Computed values

At the PBEsol level, Ag2 Hg1 S4 Si1 (#121) (remark: doubtful: two programs disagree under PBEsol) shows a hole eff. mass (directional harmonic avg.) of 0.850 m_0.
According to PBEsol, Rb3ScCl6 (R-3) has a hole eff. mass (directional harmonic avg.) of 4.025 m_0, a G_VRH of 4.77 GPa, a Hill Young's modulus E_H of 12.98 GPa, a c11 of 28.50 GPa, a c12 of 15.21 GPa and a c13 of 9.50 GPa.
According to r2SCAN+D3(BJ), Ca1 S3 (#113) has a hole eff. mass (directional harmonic avg.) of 1.323 m_0 and a frequency of the highest optical mode at Γ in the computed cell of 469.4 cm^-1.
At the r2SCAN+rVV10 level, Hf2 Pt1 Se8 Sn1 (#156) shows a hole eff. mass (directional harmonic avg.) of 1.089 m_0.
According to r²SCAN, RbK2LaBr6 (R3) (remark: doubtful) has a hole eff. mass (directional harmonic avg.) of 8.179 m_0.
At the LDA level, K1 Li2 P1 (#166) shows a hole eff. mass (directional harmonic avg.) of 0.398 m_0.
At the r²SCAN level, O5 Sb1 Ta1 (#85) shows a hole eff. mass (directional harmonic avg.) of 2.677 m_0 and a frequency of the highest optical mode at Γ in the computed cell of 913.0 cm^-1.
At the mBEEF level, Bi1 Nb1 O4 (#88) shows a hole eff. mass (directional harmonic avg.) of 1.270 m_0.
At the r²SCAN level, Ag4 Au4 S1 Se3 (#8) shows a hole eff. mass (directional harmonic avg.) of 0.350 m_0 and a frequency of the highest optical mode at Γ in the computed cell of 305.9 cm^-1.
At the r²SCAN level, Br1 Sb2 Sc1 Se4 (#12) shows a hole eff. mass (directional harmonic avg.) of 0.524 m_0 and a frequency of the highest optical mode at Γ in the computed cell of 253.2 cm^-1.
At the PBEsol+D3(BJ) level, Be2 Hg1 Te4 Zn1 (#156) shows a hole eff. mass (directional harmonic avg.) of 0.226 m_0.
At the r²SCAN level, Cs2 Na1 Se1 Ta1 Te3 (#8) shows a hole eff. mass (directional harmonic avg.) of 0.882 m_0, a frequency of the highest optical mode at Γ in the computed cell of 275.6 cm^-1 and an excess enthalpy over a mechanical mixture of I-42m Cs2NaTaSe4 and I-42m Cs2NaTaTe4 of -0.650 meV per atom.
At the PBEsol level, CaGa2O4 (Cmcm) shows a hole eff. mass (directional harmonic avg.) of 1.115 m_0, a G_VRH of 90.67 GPa, a Hill Young's modulus E_H of 232.1 GPa, a ν (Hill average) of 0.280 and an aggregate compressional wave velocity V_P of 7.292 km/s.
At the HLE16 level, Cd1 K1 P1 (#187) (remark: doubtful) shows a hole eff. mass (directional harmonic avg.) of 0.271 m_0.
At the mBJ level, B1 F1 Se1 (#38) shows a hole eff. mass (directional harmonic avg.) of 1.074 m_0.
At the PBEsol level, FrRbTiCl6 (F-43m) (remark: doubtful) shows a hole eff. mass (directional harmonic avg.) of 1.933 m_0.
At the LDA level, Hf3 S1 Se5 (#157) shows a hole eff. mass (directional harmonic avg.) of 0.259 m_0.
At the r²SCAN level, O3 Ra1 Ti1 (#221) (remark: doubtful: two programs disagree under PBEsol) shows a hole eff. mass (directional harmonic avg.) of 0.580 m_0.
According to PBEsol, Cd4ZnSTe4 (R3m) (remark: doubtful: the gap is so narrow that the bands may be inverted) has a hole eff. mass (directional harmonic avg.) of 0.128 m_0.
According to LDA, Ag2 Cd1 S2 Se2 Ti1 (#42) has a hole eff. mass (directional harmonic avg.) of 0.751 m_0.
At the OFR2 level, Au2 O3 S1 Y2 (#6) shows a hole eff. mass (directional harmonic avg.) of 1.499 m_0.
According to TASK, Na2LiInBr4Cl2 (P1) has a hole eff. mass (directional harmonic avg.) of 3.777 m_0.
According to MGGAC, CdHg2Zn2S5 (R3m) has a hole eff. mass (directional harmonic avg.) of 0.433 m_0.
According to LDA, Zn2Cl3Br (Pmm2) (remark: doubtful) has a hole eff. mass (directional harmonic avg.) of 1.253 m_0.
At the HSE06 level, Ni1 O6 S1 Sr1 (#149) (remark: doubtful) shows a hole eff. mass (directional harmonic avg.) of 2.816 m_0.
According to PBEsol, Ba2CrNbO6 (Fm-3m) (remark: not the ground state; doubtful) has a hole eff. mass (directional harmonic avg.) of 2.770 m_0.
At the GLLB-SC level, Cd1 S1 Se3 Zn3 (#8) shows a hole eff. mass (directional harmonic avg.) of 0.332 m_0.
According to mBEEF, Ba1 H1 Mg1 P1 (#156) has a hole eff. mass (directional harmonic avg.) of 0.721 m_0.
At the PBEsol+D3(BJ)+SOC level, Cd1 Cl3 Fr1 (#221) (remark: doubtful) shows a hole eff. mass (directional harmonic avg.) of 0.549 m_0.
According to PBEsol, Al1 Li1 S2 (#115) (remark: doubtful) has a hole eff. mass (directional harmonic avg.) of 1.159 m_0.
At the TASK level, H1 Rb1 Sn1 (#11) (remark: doubtful) shows a hole eff. mass (directional harmonic avg.) of 1.435 m_0.
At the SCAN level, As1 Ga1 O3 (#160) shows a hole eff. mass (directional harmonic avg.) of 1.596 m_0.